Simulation summary

formula  symmetry  system  method  remark  result
Ge(100)-p(2×2) with tilted dimers and no adsorbates  -  reaction HfCl4 → HfCl3* + Cl* (dissociative adsorption), 1.28 nm² cell  r2SCAN+rVV10  this method missed its lab check on barriers  activation energy from the adsorbed state 0.18 eV; TS energy vs. separated reactants -0.93 eV; barrier for the reverse reaction 0.01 eV
the reaction AlCl2* → AlCl* + Cl* on Mo(111)  -  -  RPBE//rev-vdW-DF2  -  forward barrier Ea,fwd, referenced to the adsorbed reactant 0.12 eV
an isolated pair of neutral O and Mg atoms  -  lowest electronic state found, head-on collision, by centre-of-mass energy  scalar-relativistic ωB97M-V  not checked against measurements  r_min(E = 1 eV) 1.372 angstrom; r_min(E = 3 eV) 1.302 angstrom; r_min(E = 10 eV) 1.159 angstrom; r_min(E = 30 eV) 0.959 angstrom; r_min(E = 100 eV) 0.674 angstrom; r_min(E = 300 eV) 0.4763 angstrom
gas-phase dissociative ionization e⁻ + ReO(NMe2) → Re(NMe2)⁺ + O + 2 e⁻  -  -  CCSD(T)//ωB97X-D3(BJ)  not checked against measurements; a large triples correction; a ground state's spin is unsure  0 K thermochemical threshold energy 13.74 eV
wurtzite-type GaN with scandium substituted on 41.7% of the cation sites  -  (0001) film at +3% biaxial strain, one quasi-random Ga28Sc20N48 cell, single domain  r2SCAN+rVV10  not checked against measurements  elastic constant C11 255 GPa; elastic constant C12 130 GPa; elastic constant C13 120 GPa; elastic constant C33 139 GPa; elastic constant C44 95 GPa
WTe2  Pmn21  r2SCAN structure, axes a < b < c  r2SCAN meta-GGA  without dispersion, so weakly bound layers or chains may lie too far apart; its Fermi surface is small, so slight doping could change this greatly  average Fermi velocity 3.09 ×10⁵ m/s
wurtzite AlN alloyed with In and La at 8.33% and 8.33% of the cation sites, respectively  -  stress-free, one quasi-random Al40In4La4N48 cell, single domain  r2SCAN+rVV10  -  frozen-ion piezoelectric constant e33 -0.57 C/m²; internal-strain part of the piezoelectric stress constant e33 2.03 C/m²; clamped-ion elastic constant C33 419 GPa
gas-phase dissociative ionization e⁻ + SiCl2(NHMe2) → SiCl(NHMe2) + Cl⁺ + 2 e⁻  -  -  r2SCAN-D4//ωB97X-D3(BJ)  not checked against measurements  0 K thermochemical threshold energy 17.42 eV
interstitial H near the monoclinic HfO2(001)/amorphous SiO2 interface  -  0.5 Å into the amorphous SiO2 from interface 2, bonded to 1 O at charge +1, bonded to 2 Hf at charge -1  HSE06 hybrid DFT  one site in one model; a metastable level; the H stays a proton, with its electrons on the stack's own atoms; this method missed its lab check  ε(+1/0) − E_VBM (monoclinic HfO2) 5.01 eV; depth of the +1/0 charge transition level (CTL) below the CB edge of monoclinic HfO2 0.68 eV; E(+1/0) − EV, with EV of amorphous SiO2 5.62 eV; (+1/0) charge transition level below the CBM of amorphous SiO2 1.85 eV; ε(0/-1) − E_VBM (monoclinic HfO2) 3.34 eV; depth of the 0/-1 charge transition level (CTL) below the CB edge of monoclinic HfO2 2.34 eV
CH3C(CH2)OH(ads) on RuAl(100) with Al termination  -  -  rev-vdW-DF2  -  minimum bond length from adsorbed-species carbon to surface aluminum 2.07 angstrom; minimum bond length from adsorbed-species oxygen to surface aluminum 1.97 angstrom; length of the longest C-C bond within the adsorbed species 1.54 angstrom; intra-adsorbate C–O bond length 1.55 angstrom
lithium–carbon neutral-atom pair in isolation  -  lowest electronic state found, relative to the separate atoms  scalar-relativistic ωB97M-V  not checked against measurements  interatomic potential at 0.6 Å 35.98 eV; interatomic potential at 0.7 Å 23.07 eV; interatomic potential at 0.8 Å 15.58 eV; interatomic potential at 0.9 Å 10.63 eV; interatomic potential at 1 Å 7.052 eV; interatomic potential at 1.1 Å 4.427 eV
LaIn3  Pm-3m  r2SCAN structure  r2SCAN + spin-orbit coupling + Boltzmann transport with a constant mean free path  not checked against measurements  orbital MR (B ⊥ I, Bλ = 100 T nm, three-axis average) 2.0 %; orbital MR (B ⊥ I, Bλ = 1000 T nm, three-axis average) 43 %; three-axis-averaged longitudinal orbital magnetoresistance at Bλ = 100 T·nm 1.3 %; three-axis-averaged longitudinal orbital magnetoresistance at Bλ = 1000 T·nm 24 %
otherwise H-terminated Si(110)  -  band of the bend of SiH bonded to three Si (4 modes per cell) at the reacting site before the step SiH2Cl2(g) → SiH2Cl* + Cl* (at two bonded surface atoms (bare Si and bare Si)), 1.3 nm² cell  r2SCAN+rVV10  -  intensity-weighted band center in the harmonic approximation 631 cm⁻¹; harmonic frequency of the deuterated isotopologue (D replacing H) 471 cm⁻¹
gas-phase negative ion formation via e⁻ + SeH(SH) → Se(SH)⁻ + H  -  -  PBE0-D3(BJ)//ωB97X-D3(BJ)  not checked against measurements  0 K thermochemical threshold energy 0.88 eV
gas-phase reaction SiH3Et → SiH2 + C2H6  -  -  transition-state theory on CCSD(T)//PBE0-D3(BJ)  not checked against measurements  log10 of the high-pressure-limit rate constant in s⁻¹ at 200 °C -18.3; log10 of the high-pressure-limit rate constant in s⁻¹ at 300 °C -12.7; log10 of the high-pressure-limit rate constant in s⁻¹ at 400 °C -8.7
Rh(C2H4)2 adsorbate on Rh(211)  -  -  rev-vdW-DF2  this method missed its lab check; a pose with a barely broken bond is lower; some starts fell apart, so it may be short-lived  formation energy relative to Rh(s), CH4(g) and H2(g) 2.31 eV
In-Ga-Zn oxide (amorphous, 3:1:2 metal atomic ratio)  -  In atom (bonded to 5 O; 3.78 Å from the defect) at an O vacancy (charge 0; the missing O was bonded to 1 In and 3 Zn; nearest metals In at 1.7 Å, Zn at 2.0 Å, Zn at 2.3 Å, Zn at 2.5 Å and Zn at 3.4 Å)  r2SCAN meta-GGA  not checked against measurements; a learned potential made the glass; it may ionize in a larger cell; with the core hole its sign may differ  initial-state In 1s binding energy relative to the average for indium in the defect-free film 0.33 eV; In 1s binding energy shift in the initial-state approximation, relative to the same atom without the defect 0.14 eV
monoclinic (P21/c) ZrO2 with Ge on 6.25% of the cation sites  -  clamped to the polar phase's (111) plane at +2% biaxial strain, in its own lowest orientation, one quasi-random Zr30Ge2O64 cell  DFT (PBEsol)  not checked against measurements  mean static dielectric constant at fixed strain 22.0; static ε^S33 in the film frame, long axis at ~55° and twofold axis at ~55° to the film normal, normal within the obtuse monoclinic angle 22.4; orientationally averaged ε∞ 5.45; smallest principal static relative permittivity, strain-clamped 18.2; intermediate principal static κ at fixed strain 23.4; largest principal static dielectric constant at fixed strain 24.5
clean (100) surface of TiN  -  MoO2Cl2 adsorbed on a full inhibitor layer of butyltrihydroxysilane (bound by Si(nBu)(OH)3 → SiC4H11O3* + ½ H2; 5.6 per nm²), 1.78 nm² cell  r2SCAN+rVV10  -  closest Mo···H contact, Mo of the molecule to H of an inhibitor 2.96 angstrom; height of the precursor Mo atom above the topmost heavy atom of the undisturbed layer 3.0 angstrom; total Bader charge of the adsorbed molecule -0.22 e
clean Si0.75Ge0.25(001)-2×1, strained to the lattice of Si (−1.0%)  -  reaction C (adatom) + Si (top layer) → C (top layer) + Si (adatom) (an adatom's exchange into the top layer), 2.36 nm² cell  RPBE//r2SCAN+rVV10  not checked against measurements; one random arrangement of the alloy  energy change of the reaction -0.23 eV
amorphous phase of InGaZnO4 (270 K/ps quench)  -  O atom (bonded to 2 In, 1 Ga and 1 Zn; to 2 In and 1 Ga without the defect; 2.79 Å from the defect) at an O vacancy holding one H (charge -1; as H on metal; the missing O was bonded to 1 In, 1 Ga and 1 Zn; nearest metals Zn at 1.6 Å, In at 2.0 Å, Ga at 2.5 Å, Zn at 3.1 Å and Zn at 3.5 Å)  LAK on r2SCAN geometries  such values missed their lab check; a learned potential made the glass; it may ionize in a larger cell; metals trap two of the electrons, and in HSE06 such forms are almost never as stable as charge +1; includes a lasting rearrangement of the glass  ¹⁷O NMR quadrupolar coupling parameter C_Q 3.71 MHz
the aqueous equilibrium [Ga(C2H6O7P2)(H2O)4]⁺ ⇌ [Ga(C2H6O7P2)(OH)(H2O)3] + H⁺  -  ligand, in any protonation state: 1-hydroxyethane-1,1-diphosphonate  ωB97M-V/C-PCM//B3LYP-D4 with no outer waters and a literature proton hydration energy  the same calculation in ωB97M-V/SMD missed its lab check  dissociation constant (pKa, 25 °C) -0.5
amorphous In-Ga-Zn oxide (In:Ga:Zn = 2:1:3)  -  In atom (neighbours O at 2.05, 2.10, 2.17, 2.18 and 2.20 Å; nearest metal Zn at 3.00 Å; 3.73 Å from the defect) at interstitial H (charge +1; as a hydroxyl; nearest metals Zn at 2.3 Å, Zn at 2.3 Å, Zn at 2.7 Å, Zn at 2.7 Å and Ga at 2.8 Å)  r2SCAN meta-GGA  not checked against measurements; a learned potential made the glass; without the cell's charged background, about 0.2 eV higher per unit of positive charge; with the core hole its sign may differ  initial-state In 1s binding energy relative to the average for indium in the defect-free film -0.03 eV; In 1s binding energy shift in the initial-state approximation, relative to the same atom without the defect 0.65 eV
cubic dysprosium oxide  -  F dopant on an O site (F(O))  HSE06 hybrid DFT  -  nearest-neighbour F–Dy distance, charge state +1 2.34 angstrom; magnitude of the F displacement from its lattice site for defect charge +1 0.05 angstrom; nearest-neighbour F–Dy distance, charge state 0 2.33 angstrom; magnitude of the F displacement from its lattice site for defect charge 0 0.07 angstrom